Computed values

According to r²SCAN+rVV10, a surface Zr atom (bonded to 6 O, and to N of the adsorbate; 1.0 Å below the adsorbate-free surface's top heavy atom; one of 3 alike) beside the adsorbed product of the step Hf(NEtMe)4 → Hf(NEtMe)3* + NEtMe* on bare m-ZrO2(-111) surface (adsorbate coverage of 0.75 per nm²) (remark: the product may have lower forms) has a shortest Zr–O bond length of 2.05 angstrom, a largest bond length d(Zr–O) of 2.32 angstrom and a Zr(surface)-N(adsorbate) bond distance of 2.38 angstrom.